formula  space group  method  average distance from the Br site to its first coordination shell [angstrom]
SnBr₃  C2/m  r²SCAN+D3(BJ)  2.468